Re2PtC (P-6m2)
functional: r2SCAN
volume: 12.5 Å³ per atom

BaCaIrH7 (P3m1)
functional: PBE
calculated band gap: 3.27 eV

Sc4OsCl4 (C2/c)
functional: r²SCAN+rVV10
energy of formation: -1.74 eV per atom

Ca5Ga6As2 (R-3m)
functional: r2SCAN
ratio of the middle to the lowest plasma frequency: 5.6

LiAcSb2Se (P4/nmm)
functional: r²SCAN+rVV10
net moment: 0.00 μB per atom

NaBiTe2 (I41/amd)
functional: r²SCAN+rVV10
energy of formation: -0.59 eV per atom

Mg2Cd (Pnma)
functional: r²SCAN, from the optical spectrum
plasma energy of the free electrons: 5.58 eV

RbAu3Zn4 (P4/mmm)
functional: r2SCAN
volume: 21.2 Å³ per atom

Cs3BiBr6 (P4_2/m)
functional: r2SCAN
energy of formation: -1.63 eV per atom

MoTeO6 (Pc)
functional: r2SCAN
static permittivity: 26.7

LiBaCl3 (Cmcm)
functional: r2SCAN
energy of formation: -2.56 eV per atom

CsGaO2 (P-62c)
functional: r2SCAN
electronic permittivity: 2.73
lowest optical vibration at Γ: 32 cm⁻¹
highest vibration at Γ, with the longitudinal shift: 845 cm⁻¹

cubic K2HfCl6
functional: HSE06
calculated band gap: 5.34 eV

InSeI (R3m)
functional: r2SCAN
mean electron mass: 0.18 electron masses

RbBa2O (Cmme)
functional: isotropic Eliashberg theory in PBEsol
superconducting temperature by isotropic Eliashberg theory: 0.0 K

AgCu3Ga6O9 (P21/m), wavelength: 633, thickness: 10
functional: r²SCAN, from the optical spectrum
plasma energy of the free electrons: 3.41 eV

Ca2(CN2)I2 (C2/m)
functional: HSE06
calculated band gap: 4.90 eV

K3P4F3 (P2/m)
functional: r²SCAN+rVV10
volume: 17.7 Å³ per atom

Li5Al3Si2P2 (P-4m2), carriers: holes
functional: a calculation of masses (PBEsol's bands fitted to HSE06's, with spin-orbit coupling)
assured complexity factor of the holes in HSE06: 3
least vertical distance from the holes' band to the next, near its edge, in HSE06: 0.02 eV

Mn2Fe2BeB4 (Immm)
functional: r2SCAN
energy of formation: -0.29 eV per atom

Na2LiPd4In (P4/mmm)
functional: r2SCAN
energy of formation: -0.34 eV per atom

K3V3O6(AsO4)2 (P31m)
functional: r2SCAN
density: 3.25 g/cm³
energy above competing phases: -17 meV/atom
cohesive energy: 4.98 eV/atom

Ti2FeOs (Fm-3m)
functional: r2SCAN
resistivity at 300 K: 5.9 μΩ cm

Ca2Pd4As3 (I-4m2)
functional: r²SCAN, from the optical spectrum
plasma energy of the free electrons: 3.46 eV

NaBeF3 (P2_1)
functional: r²SCAN+rVV10
net moment: 0.00 μB per atom

CaRuN (P4_2/mmc)
functional: r2SCAN
density: 5.46 g/cm³
energy above competing phases: 144 meV/atom
cohesive energy: 4.93 eV/atom
states at Fermi level: 0.48 per eV per atom

Na5LuW4O16 (C2/m)
functional: r2SCAN
density: 5.61 g/cm³
energy above competing phases: 82 meV/atom
cohesive energy: 5.78 eV/atom

Ti6VC (R3m)
functional: r2SCAN
energy of formation: -0.20 eV per atom

Zr2PtZn (Fm-3m)
functional: r2SCAN
energy of formation: -0.59 eV per atom

Li4BaZn4 (P-3m1)
functional: PBEsol
density: 4.00 g/cm³
states at Fermi level: 0.48 per eV per atom

monoclinic NiP2 (C2/c)
functional: r²SCAN with independent particles and r²SCAN's gap, at long wavelengths
long-wave birefringence by independent particles: 1.041
long-wave refractive index by independent particles: 4.68

Rb2CuRhBr6 (I4)
functional: r2SCAN
electronic permittivity: 8.50